Computed values

crystal & symmetry & case & theory & theoretical largest gap near E$_{F}$ [eV] & theoretical energy gap between occupied and unoccupied states [eV] \\
\hline
HfSnK$_{2}$Se$_{4}$ & P2/m, No. 10 & neutral V$_{K}$ (site 2 of 2), 32-atom supercell & HSE06 & 0.620 & 0.000 \\